{"compound": "Ta5Si3 on an AlN (0001) substrate", "method": "r2SCAN with HSE06 band edges", "remark": "this method failed its lab check", "n-type Schottky barrier [eV]": 2.56, "p-type Schottky barrier [eV]": 3.05}
{"compound": "Pnma PdGe (011)/P3121 GeO2 (10-10) stack", "method": "r2SCAN+rVV10 with HSE06 band edges", "remark": "this method failed a lab check: a barrier's change between two metals on one substrate", "n-type Schottky barrier [eV]": 2.25, "p-type Schottky barrier [eV]": 3.18}
{"compound": "P42/mnm IrO2 (110)/Pmn21 Cu2HgSiS4 (110) stack", "method": "r2SCAN+rVV10 with HSE06 band edges", "remark": "this method failed a lab check: a barrier's change between two metals on one substrate", "n-type Schottky barrier [eV]": 0.86, "p-type Schottky barrier [eV]": 0.78}
{"compound": "a-Sc0.6Ca0.4O1.3 on 4H-SiC", "method": "r2SCAN with hybrid band edges", "remark": "a learned potential made the glass; this method failed a lab check: barrier for electrons", "CBO (barrier for electrons) [eV]": 0.419}
{"compound": "I4/mmm TiGa3(112) on C2/c YNbO4(010)", "method": "r2SCAN+rVV10 with HSE06 band edges", "remark": "this method failed a lab check: a barrier's change between two metals on one substrate", "n-type Schottky barrier [eV]": 0.46, "p-type Schottky barrier [eV]": 4.73}
{"compound": "P63/mmc Tc (10-10)/Fd-3m ZnGa2O4 (100) stack", "method": "r2SCAN+rVV10 with HSE06 band edges", "remark": "this method failed a lab check: a barrier's change between two metals on one substrate", "n-type Schottky barrier [eV]": 1.05, "p-type Schottky barrier [eV]": 3.37}
{"compound": "R-3m As(0001) on I-42d AgGaS2(110)", "method": "r2SCAN+rVV10 with HSE06 band edges", "remark": "this method failed a lab check: a barrier's change between two metals on one substrate", "n-type Schottky barrier [eV]": 0.75, "p-type Schottky barrier [eV]": 1.52}
{"compound": "PdGa5 on a Si (110) substrate", "method": "r2SCAN with HSE06 band edges", "remark": "this method failed its lab check", "n-type Schottky barrier [eV]": 0.75, "p-type Schottky barrier [eV]": 0.37}